1. AgCoF3 (C2/m): r²SCAN+U shifted to the HSE06 gap refractive index n (λ → ∞) 1.67, high-frequency dielectric constant 2.78, real refractive index (589 nm) 1.70, Δn (long-wavelength limit) 0.077, birefringence Δn at 589 nm 0.092, constringence 30
2. C7H14BiNO2S2 (P21): r²SCAN+rVV10 VB1–VB2 splitting 0.00 eV
3. GaPuO4(OH)2 (P-1): r2SCAN separation of the two highest valence bands in the VBM spin channel 0.33 eV
4. C12H9F6N4P (P21): HSE06 theoretical minimum direct energy gap 4.80 eV, theoretical Eg^SOC 4.80 eV
5. NaGe3SbTe5 (R3m): r²SCAN+rVV10 VB1–VB2 splitting 0.06 eV
6. GdNi5 (P6/mmm): r2SCAN plasma frequency ωp 4.35 eV, rms electron group velocity at EF 3.70 ×10⁵ m/s, λ × ρ0 10.9 ×10⁻¹⁶ Ω m², lowest plasma frequency ωp 4.13 eV, ħω_p (max) 4.76 eV, best-axis ρλ 8.80 ×10⁻¹⁶ Ω m²
7. Y2I3 (C2/m): r²SCAN+rVV10 shifted to the HSE06 gap theoretical absorption edge offset above Eg 0.27 eV, energy at which direct absorption first reaches 10 per micrometre 1.66 eV, α at 589 nm (direct transitions only) 40 per μm, ideal solar cell efficiency for a 0.5 μm thick absorber with direct absorption only 24.2 %
8. TlLaSn2Cl8 (P-1), 119Sn Mössbauer spectrum: r²SCAN+rVV10 Sn Mössbauer shift δ (w.r.t. CaSnO3 or SnO2) 3.92 mm/s, QS(Sn) 1.20 mm/s, principal EFG component Vzz at the Sn site -14.4 ×10²¹ V/m², EFG asymmetry (Sn) 0.15